Simulation summary

At the HSE level, the O interstitial at the SiO2/Si0.75Ge0.25(001) interface (Si0.75Ge0.25 strained to Si) (Si0.75Ge0.25, 1.7 Å from interface 1, bonding to Si: 3 at charge +2, 2 at charge 0) (remark: one site in one model; shallow levels aren't counted) shows a lowest-energy charge state over the entire Si0.75Ge0.25 bandgap of 0.00 e.